Calculated properties

InTe2 [P-3m1, trigonal], +2% biaxial strain in the (001) plane, other dimensions held by PBEsol -> density of states within about 0.2 eV of the Fermi level 0.606 states/eV per atom
PtPdNi2Ge4 [Pm, monoclinic], -1.2% biaxial strain in the (001) plane by PBE -> theoretical band gap 0.00 eV
Co3Pt2Pd3 [P4mm] by PBEsol -> volume 13.3 Å³/atom
Y2SnSiO7 [Cm, monoclinic] by MACE-MPA-0 (machine-learned potential) -> lowest optical phonon at the zone centre (negative if imaginary) 99.72 cm⁻¹
CsCl-type GdAg [Pm-3m, cubic] by PBEsol+U -> density of states within about 0.2 eV of the Fermi level 0.957 states/eV per atom, mean Fermi velocity 4.596 10⁵ m/s, spin polarisation near the Fermi level 26.72 %, largest spin moment on one atom 7.037 μB
BiSbNb2Cl16 [C2, monoclinic] by PBE+D3(BJ) -> lattice constant a 12.45 Å, lattice constant b 15.04 Å, lattice constant c 7.354 Å, density 3.136 g/cm³, mean distance to the nearest neighbour 2.385 Å, β of the conventional cell 123.5 °
ZrTaNb2N4 [P4/mmm, tetragonal] by SevenNet-0 (machine-learned potential) -> shear modulus (Hill average) 44.71 GPa, Young's modulus (Hill average) 127.2 GPa, elastic constant C11 393.7 GPa, elastic constant C12 284.9 GPa, elastic constant C13 199.1 GPa, elastic constant C33 330.7 GPa
Zn3VN3 [P63/mmc] by PBEsol -> hole mass (harmonic mean over directions) 0.150 m_e